First-principles data

B7N5P2 (space group R3m), Te on the P site (Te_P) (site 1 of 2), 25% Te-doped by r2SCAN → average distance from the dopant site to its 4 nearest neighbors 2.637 Å, change in average atomic volume 7.035 %
RbHgSbSe3 (space group P21/c), In on the Hg site (In_Hg), sublattice concentration 1/4 by r2SCAN → average distance from the dopant site to its 4 nearest neighbors 2.613 Å, change in average atomic volume 0.438 %
Rh2O3(II)-type Fe2O3, Si on the O site (Si_O) (site 1 of 2), sublattice concentration 1/24 by r2SCAN → average distance from the dopant site to its 4 nearest neighbors 1.709 Å, change in average atomic volume 6.197 %
palmierite-type Sr3V2O8, Mg on the vanadium site (Mg_V), sublattice concentration 1/4 by r2SCAN (remark: doubtful: the cell's symmetry or starting geometry may have kept it from a lower structure) → average distance from the dopant site to its 4 nearest neighbors 1.932 Å
HfGe3Si2N8 (space group C2/m), P on the N site (P_N) (next to 1 Ge, 1 Hf and 2 Si), sublattice concentration 1/16 by r2SCAN (remark: doubtful: the result may have an error that comes from the set-up or the analysis) → average distance from the dopant site to its 4 nearest neighbors 2.316 Å
Ga2TeS (space group Cm), Zn on the Ga site (Zn_Ga) (site 1 of 6), sublattice concentration 1/18 by r2SCAN+D3(BJ) (remark: doubtful: the k-mesh, or the interpolation on it, may be too coarse) → average distance from the dopant site to its 4 nearest neighbors 2.376 Å
orthorhombic MgSiN2 (space group Pna21), Sb substituting for Mg, 25% Sb by HSE06 (remark: doubtful: the cells may differ in a second way, such as a distortion that only some of them made, so their differences needn't come from the stated change) → average distance from the dopant site to its 4 nearest neighbors 2.315 Å
24R-SiC (space group R3m), Cl substituting for C (site 3 of 8), 3.12% Cl by r2SCAN (remark: doubtful: the cell, or its vacuum, may be too small for this result) → average distance from the dopant site to its 4 nearest neighbors 2.372 Å
NaInSeTe (space group Cc), Sb on the Te site (Sb_Te), sublattice concentration 1/8 by PBEsol → average distance from the dopant site to its 4 nearest neighbors 3.012 Å, change in average atomic volume -3.635 %
Ag3PS4 (space group Pmn21), Se on the P site (Se_P), sublattice concentration 1/4 by r2SCAN → average distance from the dopant site to its 4 nearest neighbors 2.358 Å, change in average atomic volume -0.064 %
In6N2P3As (space group P3m1), O on the N site (O_N) (site 2 of 2), sublattice concentration 1/8 by r2SCAN (remark: doubtful: a label or description may not fit the structure that was computed) → average distance from the dopant site to its 4 nearest neighbors 2.523 Å
AgAlTe2 (space group I-42d), Bi substituting for Ag, 1 in 8 by r2SCAN → average distance from the dopant site to its 4 nearest neighbors 2.975 Å, change in average atomic volume 2.376 %
CuO2F2 (space group C2/m), Sn on the Cu site (Sn_Cu), 25% Sn-doped by r2SCAN+D3(BJ) → average distance from the dopant site to its 4 nearest neighbors 1.952 Å, change in average atomic volume 8.237 %
CuBC4N4 (space group P-43m), F on the B site (F_B), sublattice concentration 1/4 by PBEsol (remark: doubtful: a label or description may not fit the structure that was computed) → average distance from the dopant site to its 4 nearest neighbors 2.304 Å, change in average atomic volume -0.518 %
orthorhombic Cu2ZnSiSe4, In on the Cu site (In_Cu), sublattice concentration 1/8 by r2SCAN (remark: doubtful: a label or description may not fit the structure that was computed) → average distance from the dopant site to its 4 nearest neighbors 2.776 Å
Hg7Se2Te5 (space group P1), Cl on the Te site (Cl_Te) (site 2 of 5), sublattice concentration 1/10 by r2SCAN (remark: doubtful: the cells may differ in a second way, such as a distortion that only some of them made, so their differences needn't come from the stated change) → average distance from the dopant site to its 4 nearest neighbors 3.093 Å
fergusonite LaNbO4 (space group C2/c), Ge on the Nb site (Ge_Nb), sublattice concentration 1/4 by r2SCAN → average distance from the dopant site to its 4 nearest neighbors 1.778 Å
Ag3PSe4 (space group Pmn21), Te on the P site (Te_P), sublattice concentration 1/4 by r2SCAN → average distance from the dopant site to its 4 nearest neighbors 2.644 Å, change in average atomic volume 1.698 %
ScCuSnS3 (space group P21/m), Pb on the Cu site (Pb_Cu), sublattice concentration 1/6 by r2SCAN (remark: doubtful: a label or description may not fit the structure that was computed) → average distance from the dopant site to its 4 nearest neighbors 2.915 Å
CdInPS (space group R3m), Au on the Cd site (Au_Cd), sublattice concentration 1/7 by r2SCAN (remark: doubtful: two programs disagree under PBEsol) → average distance from the dopant site to its 4 nearest neighbors 2.524 Å
Li2O (space group Pnma), Au on the Li site (Au_Li) (4-fold site), sublattice concentration 1/32 by HSE06 (remark: doubtful: the result may have an error that comes from the set-up or the analysis) → average distance from the dopant site to its 4 nearest neighbors 2.182 Å
Cd3HgSe3Te (space group P3m1), Sb on the Cd site (Sb_Cd) (site 1 of 3), 16.7% Sb-doped by r2SCAN → average distance from the dopant site to its 4 nearest neighbors 2.993 Å, change in average atomic volume 0.802 %
La2NbO5 (space group I4/m), As on the O site (As_O) (next to 4 La), sublattice concentration 1/20 by PBEsol → average distance from the dopant site to its 4 nearest neighbors 2.763 Å, change in average atomic volume 3.751 %
In5P2AsSb2 (space group I-4m2), Sn on the In site (Sn_In) (next to 2 P and 2 Sb), sublattice concentration 1/25 by r2SCAN (remark: doubtful: the k-mesh, or the interpolation on it, may be too coarse) → average distance from the dopant site to its 4 nearest neighbors 2.719 Å